DFT-r2SCAN predicts that CdZnIn4O8 (space group F-43m, cubic) (remark: doubtful) has a hole effective mass (harmonic mean over directions) of 2.893 m0.
AM05 gives Ac4N2SeO2 (space group C2/m, monoclinic) a hole effective mass (harmonic mean over directions) of 0.714 m0.
rev-vdW-DF2 predicts that Cs3Rb2AgSb2 (space group R-3m, rhombohedral) has a hole effective mass (harmonic mean over directions) of 0.995 m0.
DFT-PBEsol predicts that MgCdZn2O4 (space group I-42m, tetragonal) has a hole effective mass (harmonic mean over directions) of 0.537 m0, a G_Hill of 32.85 GPa, a VRH-averaged elastic modulus E of 90.76 GPa, a stiffness matrix element C11 of 153.1 GPa and a stiffness matrix element C12 of 119.2 GPa.
AM05 gives MgAu2O4 (space group I41/a) a hole effective mass (harmonic mean over directions) of 0.909 m0.
DFT-PBEsol gives LuNbS4 (space group I41/a, tetragonal) (remark: doubtful: two programs disagree under PBEsol) a hole effective mass (harmonic mean over directions) of 1.133 m0.
DFT-r2SCAN predicts that NaLiTe (space group P4/nmm) has a hole effective mass (harmonic mean over directions) of 0.536 m0.
DFT-PBEsol predicts that In3Al4P3As4 (space group R3m, rhombohedral) has a hole effective mass (harmonic mean over directions) of 0.203 m0, a G_Hill of 35.40 GPa, a VRH-averaged elastic modulus E of 90.78 GPa, a stiffness matrix element C11 of 123.0 GPa and a stiffness matrix element C12 of 45.49 GPa.